| Formula | Symmetry | System | Method | Remark | Result |
|---|---|---|---|---|---|
| polar orthorhombic HfO2 | #29 | interstitial Si atom (Si(i)) | HSE06 | a lower state may be missing; the host's gap may be too narrow; the guest may have taken a host atom's site; this method missed its lab check | transition level above valence band (-2/-4) 5.17 eV; transition level below conduction band (-2/-4) 0.90 eV |
| clean AlAs(110) surface | - | reaction PH3(g) → PH2* + H* (dissociative adsorption; PH2 goes to the Al atom and H to the As atom) at two bonded surface atoms (bare Al and bare As), 1.36 nm² cell | RPBE//r²SCAN+rVV10 | r2SCAN+rVV10 missed its lab check on barriers | activation barrier (from the adsorbed state) 1.33 eV; transition-state energy (relative to the separated reactants) 0.89 eV; reverse barrier 1.02 eV |
| dimerized Si(100) (2×1) with a single F chemisorbed on every dimer atom | - | one impact of a neutral 35 eV Ar atom, incident along the normal, on a line that passes 1.31 Å from Si 2.5 Å below the top and 0.63 Å from Si 3.9 Å below the top, slab at 0 K, depths below the host's highest atom, negative above it | r²SCAN molecular dynamics | one trajectory, not a mean | gain in potential energy (at 1 fs) -0.01 eV; gain in potential energy (at 6 fs) 0.07 eV; gain in potential energy (at 11 fs) 0.49 eV; gain in potential energy (at 16.1 fs) 1.27 eV; gain in potential energy (at 21.2 fs) 1.44 eV; gain in potential energy (at 26.3 fs) 1.16 eV |
| gas-phase dissociative electron attachment e⁻ + GeMe2Br → GeMeBr⁻ + CH3 | - | - | PBE0-D3(BJ)//ωB97X-D3(BJ) | not checked against measurements | thermochemical threshold energy at 0 K 0.62 eV |
| SiC | #186 | (3,1) single Shockley-type stacking fault on (0001), 4H polytype, Zhdanov numbers counted towards the Si face, under 3% compressive strain along the plane's normal, counting the work against that constant stress, repeated every 49 Å | TASK on r²SCAN geometries | not checked against measurements; a shift away from the gap comes only from the repetition | theoretical band gap narrowing 0.354 eV; valence band edge relative to the perfect crystal's -0.009 eV; conduction band edge relative to the perfect crystal's -0.363 eV |
| free-standing (100) slab of tetragonal (P42/nmc) ZrO2 with 8 cation layers | - | indexed on a 3.6 × 3.6 × 5.2 Å cell, with 1 HF taken up on each face per 37 Å² cell | r²SCAN+rVV10 | not checked against measurements | mean bond length in cation layer 1 (counted from the surface, mean of both faces) 2.089 Å; mean bond length in cation layer 2 (counted from the surface, mean of both faces) 2.168 Å; mean bond length in cation layer 3 (counted from the surface, mean of both faces) 2.147 Å; mean bond length in cation layer 4 (counted from the surface, mean of both faces) 2.153 Å |
| the gas-phase dissociative ionization e⁻ + BCl2(dmp) → BCl2⁺ + dmp + 2 e⁻ | - | dmp: 3-dimethylaminopropyl | ωB97M-V//ωB97X-D3(BJ) | not checked against measurements | thermochemical threshold energy at 0 K 12.71 eV |
| gas-phase reaction ReCl → Re + Cl | - | - | r²SCAN-D4//PBE0-D3(BJ) | a ground state's spin is unsure | bond dissociation enthalpy at 298 K 329.0 kJ/mol |
| Ru(0001), with a quarter layer of O in hcp hollows (2×2) | - | C atom (in C9H9O3Ru; bonded to O and Ru) of the adsorbed product of the step Ru(dmbd)(CO)3 → C9H9O3Ru* + H* (Ru(dmbd)(CO)3 dissociates at a C-H bond of one of the diene's methyls; dmbd = 2,3-dimethylbutadiene), coverage 0.99 per nm² | PBEsol ΔSCF on r²SCAN+rVV10 geometries | not checked against measurements; the product may have lower forms | core-level C 1s binding-energy shift (relative to C bonded to O and Ru in gaseous Ru(dmbd)(CO)3, after adding the adsorbate-free surface's work function) -0.94 eV |
| the gas-phase dissociation LaI2(OH) → LaI(OH) + I | - | - | PBE0-D3(BJ)//ωB97X-D3(BJ) | not checked against measurements | bond dissociation energy at 0 K 3.90 eV |
| CH3C(O)CHC(CH2)O* dissociation to CH3C(O)CHCCH2* + O* on the IrAl(110) surface exposing both Al and Ir | - | - | RPBE//rev-vdW-DF2 | - | activation barrier from the adsorbed reactant 1.17 eV |
| underdense amorphous InGaZnO4 of density 5.53 g/cm³ | - | Ga atom (bonded to 4 O; 2.33 Å from the defect) at an O vacancy (charge +2; the missing O was bonded to 1 Ga and 2 Zn; nearest metals Zn at 2.3 Å, Ga at 2.3 Å, Ga at 3.0 Å, Zn at 3.2 Å and Ga at 3.8 Å) | HSE06 on r²SCAN geometries | such values missed their lab check; a learned potential made the glass; includes a lasting rearrangement of the glass | quadrupole coupling C_Q of ⁷¹Ga 30.6 MHz |
| electron-impact fragmentation of AlH(PH3) gas into the anion AlH⁻ and the cation PH3⁺ | - | - | ωB97M-V//ωB97X-D3(BJ) | not checked against measurements | thermochemical threshold energy at 0 K 9.99 eV |
| amorphous SiO2 with 4.1 OH/nm² | - | HfCl4 adsorbed on a full inhibitor layer of butylphosphonic acid (bound by BuPO3H2 + OH* → PC4H10O3* + H2O; 3.4 per nm²), 1.45 nm² cell | transition-state theory on HSE06-D3(BJ)//r²SCAN+rVV10 | not checked against measurements; one patch of a glass that a learned potential made; the slab has a lower form; with estimated vibrations | Arrhenius activation energy of molecular desorption (250 °C) 1.96 eV; log10 of the rate constant of molecular desorption in s⁻¹ (150 °C) -6.2; log10 of the rate constant of molecular desorption in s⁻¹ (250 °C) -1.7; log10 of the rate constant of molecular desorption in s⁻¹ (350 °C) 1.3 |
| Nb–Sn pair (neutral atoms, isolated) | - | lowest electronic state found | scalar-relativistic r²SCAN | - | highest occupied orbital energy (0.8 Å apart) -3.91 eV; highest occupied orbital energy (0.9 Å apart) -4.04 eV; highest occupied orbital energy (1 Å apart) -4.04 eV; highest occupied orbital energy (1.1 Å apart) -4.50 eV; highest occupied orbital energy (1.2 Å apart) -4.16 eV; highest occupied orbital energy (1.3 Å apart) -4.38 eV |
| SiH2Cl* dissociation to SiH2* + Cl* on the NiSi(111) surface exposing both Ni and Si | - | - | RPBE//rev-vdW-DF2 | - | activation barrier from the adsorbed reactant 0.54 eV |
| Ti substituting for Al at the Σ5 (310)[001] symmetric tilt grain boundary in CsCl-type NiAl | - | one solute atom per 0.78 nm² | PBEsol | not checked against measurements | segregation energy from a substitutional site in bulk NiAl (negative if bound) (most stable site) -0.25 eV |
| amorphous phase of In-Ga-Zn-O with 3:1:1 cation stoichiometry | - | O atom (neighbours In at 2.03 Å (which has 5 O), In at 2.04 Å (4 O), In at 2.15 Å (6 O); 2.81 Å from the defect) at an O vacancy holding one H (charge -1; as H on metal; the missing O was bonded to 3 In and 1 Ga; nearest metals Ga at 1.7 Å, In at 2.4 Å, In at 2.6 Å, In at 2.9 Å and In at 3.4 Å) | HSE06 ΔSCF on r²SCAN geometries | not checked against measurements; a learned potential made the glass; it may ionize in a larger cell; metals trap two of the electrons, and in HSE06 such forms are almost never as stable as charge +1; includes a lasting rearrangement of the glass; without the cell's charged background, about 0.2 eV higher per unit of positive charge | core-level O 1s binding-energy shift (relative to its element's mean in the defect-free film) -1.15 eV |
| the gas-phase dissociation WFCl3⁺ → WCl3⁺ + F | - | - | ωB97M-V//ωB97X-D3(BJ) | not checked against measurements; a ground state's spin is unsure | dissociation energy at 0 K 5.07 eV |
| the aqueous equilibrium [Cu(C2H3N3)(H2O)2]⁺ + C2H3N3 ⇌ [Cu(C2H3N3)2(H2O)]⁺ + H2O | - | ligand, in any protonation state: 1,2,4-triazole | ωB97M-V/SMD//B3LYP-D4 with 12 explicit outer waters | this method missed its lab check; the method's mean absolute error on like measurements is 1.8 log units; a structure keeps a stray imaginary mode | log10 of the binding constant at 25 °C 3.4; standard Gibbs energy of reaction at 25 °C -19.4 kJ/mol |
| epsilon-ZrH2 | - | r2SCAN structure | LAK | - | mean Fermi velocity 5.61 ×10⁵ m/s |
| intermediate in the aqueous cleavage of the Si-C bond of Si(OH)3-CH2NH2 (a cluster model of a low-k film, as made or after a plasma) by acid hydrolysis with H3O⁺ | - | 3 further explicit waters, etchant at 1 mol/L, associative path; at this point: adduct | B3LYP-D4/C-PCM | - | Si-C distance (bond to the leaving group) 1.896 Å |
| interstitial H in amorphous Ga-Zn oxide (Ga:Zn = 1:1) | - | - | r2SCAN | a learned potential made the glass; not checked against measurements; in r2SCAN it would probably ionise first at some sites | standard deviation over sites of the lowest single-hop barrier (charge -1, H moves among the metals) 0.41 eV |
| α-GeSe | #62 | B-for-Ge substitution (BGe) | r²SCAN+rVV10 with HSE06 band edges | this method missed its lab check on levels | zero phonon line (hole capture at charge -1) 0.86 eV; relaxation energy (hole capture at charge -1) 0.64 eV; mean phonon energy (hole capture at charge -1) 28 meV; lower bound on the Huang Rhys factor (hole capture at charge -1) 22.4; classical barrier to nonradiative capture (hole capture at charge -1) 0.02 eV |